When As1 Au1 Hg1 Pd4 [#123] is calculated with r2SCAN meta-GGA, the nearest-neighbour bond length d(Pd–As) is 2.50 Å and the nearest-neighbour bond length d(Au–Hg) is 2.87 Å.
When Ba2 O6 Pu1 Rb1 [#14] is calculated with r2SCAN meta-GGA, the nearest-neighbour bond length d(Pu–O) is 1.99 Å, the nearest-neighbour bond length d(Ba–O) is 2.64 Å and the nearest-neighbour bond length d(Rb–O) is 2.71 Å.